At the DFT-LDA level, orthorhombic Fe5Al3 (space group Cmmm) shows a bulk modulus of 227 GPa. At the r²SCAN level, Y2Pt2Ga3 (space group C2/m) shows a volume of 18.9 Å³ per atom. According to r²SCAN, tetragonal MnPt9Au2 (space group P4/mmm) (+1.5% equibiaxial strain in (100), other strain components zero) has a density of states within about 0.4 eV of the Fermi level of 0.840 states/eV per atom, a spin polarisation near the Fermi level of 1.65 % and a largest spin moment on one atom of 4.171 μB. At the sX-LDA level, rhombohedral CaGa2AsPO7 (space group R3) shows a theoretical smallest direct gap of 4.479 eV. At the GGA-PBEsol level, Fe3GeO4 (space group I-42m) (at 1.5 GPa) (remark: not the ground state) shows a density of states within about 0.2 eV of the Fermi level of 0.695 states/eV per atom, a spin polarisation near the Fermi level of -99.14 % and a largest spin moment on one atom of 3.381 μB. According to optB88-vdW, triclinic C26H26S2 (space group P-1) (at 2 GPa) has a theoretical smallest direct gap of 2.293 eV. At the r²SCAN level, rhombohedral Nb5Re2 (space group R-3m) shows a density of 11.75 g/cm³, a mean distance to the nearest neighbour of 2.760 Å, a lattice constant a of 4.548 Å, a lattice constant c of 19.81 Å and a mean distance from the Re site to its 8 nearest neighbours of 2.774 Å. At the BEEF-vdW level, orthorhombic HfTa2C (space group Amm2) shows a density of states within about 0.4 eV of the Fermi level of 0.458 states/eV per atom. At the GGA-PBEsol level, orthorhombic GaAl2N3 (space group Amm2) (at the lattice parameters of InAl2N3) shows a hole mass (harmonic mean over directions) of 0.357 m_e. At the GGA-PBEsol level, Rb6OSe2 (space group P-3m1) shows an energy of formation of -1.03 eV per atom. According to AM05, bct indium has a density of states within about 0.2 eV of the Fermi level of 0.415 states/eV per atom and a mean Fermi velocity of 15.64 10⁵ m/s. At the r²SCAN level, monoclinic Ta2Se3 (space group P21/m) (uniaxial strain ∥ [100]: +1%) shows a longest distance from Se to its first shell of neighbours of 3.130 Å. According to r²SCAN, monoclinic ScVMo4 (space group C2/m) has a mean distance from the V site to its 8 nearest neighbours of 2.758 Å. At the r²SCAN level, monoclinic Nb2Se3 (space group P21/m) (+3.6% equibiaxial strain in (100), other strain components zero) shows a mean distance to the nearest neighbour of 2.592 Å, a shortest distance from Se to its first shell of neighbours of 2.527 Å and a longest distance from Se to its first shell of neighbours of 3.193 Å. At the r²SCAN level, monoclinic FeWS2Se2 (space group C2/m) (remark: doubtful: it includes the strain energy of another functional's geometry) shows an energy of formation of -0.38 eV per atom. According to HSE, monoclinic yttrium pentaphosphide (space group P21/m) (uniaxial strain ∥ [100]: +2%) has a theoretical smallest direct gap of 1.364 eV, an energy relative to the unstrained cell of 2.688 meV/atom and a uniaxial stress, positive in tension of 1.944 GPa. At the GGA-PBEsol level, orthorhombic YNiGe2 (space group Cmcm) (ε_biax = +2% in the (010) plane) shows a density of states within about 0.2 eV of the Fermi level of 0.394 states/eV per atom, an energy relative to the unstrained cell of 4.562 meV/atom and a mean in-plane stress, positive in tension of 2.280 GPa. At the r²SCAN level, Mn4FeRu3Ni4Ga4 (space group P-43m) (+1.5% uniaxial strain along [111], other dimensions held) (remark: doubtful) shows a density of states within about 0.4 eV of the Fermi level of 0.530 states/eV per atom, a spin polarisation near the Fermi level of 59.05 % and an energy relative to the unstrained cell of 3.043 meV/atom. According to HSE, cubic MnTcF6 (space group Fm-3m) (ferromagnetically ordered) has a largest spin moment on one atom of 4.634 μB. According to evGW@r2SCAN, sulvanite Cu3NbS4 (space group P-43m) (remark: doubtful: the step to a band edge, which was taken from another method's bands, may not hold here) has a theoretical smallest direct gap of 3.175 eV. According to rev-vdW-DF2, rhombohedral Ag2TeBr6 (space group R-3) (R-3-type order, 33% pairs of dissimilar atoms) has a volume of 27.2 Å³ per atom. At the MACE-MPA-0 (machine-learned potential) level, trigonal GaAl2P3 (space group P3m1) (uniaxial strain ∥ [0001]: +1.6%) shows a volume of 21.0 Å³ per atom. At the GGA-PBEsol level, ErRhIn5 (space group P4/mmm) shows a net moment of 0.34 μB per atom. At the MACE-MPA-0 (machine-learned potential) level, rhombohedral PbLaZnNbO6 (space group R3) shows an energy of formation of -2.44 eV per atom.